Computed values

DFT (r2SCAN) run on Al8 Mg1 Pd6 (#148), (10-10)-oriented surface finished: surface energy σ = 1.42 J/m²
r2SCAN+rVV10 run on double perovskite La2ZnTiO6, (010)-oriented surface finished: surface energy σ = 1.39 J/m²
DFT (r2SCAN) run on L12 FePd3, (100)-oriented surface finished: surface energy σ = 1.85 J/m²
r2SCAN+rVV10 run on Cs5 I2 P2 (#64), (311)-oriented surface (remark: may be polar) finished: surface energy σ = 0.25 J/m²
DFT (r2SCAN) run on Hf5Al3C (P63/mcm), (21-31) surface finished: surface energy σ = 2.09 J/m²
r2SCAN+rVV10 run on Cd5Se4S (P3m1), (10-11) surface (remark: perhaps lowered by a distortion) finished: surface energy σ = 0.52 J/m²
r2SCAN+rVV10 run on Sc5Bi4Te (I4/m), (001) surface finished: surface energy σ = 0.62 J/m²
DFT (r2SCAN) run on B12 Y1 (#225), (211)-oriented surface finished: surface energy σ = 2.96 J/m²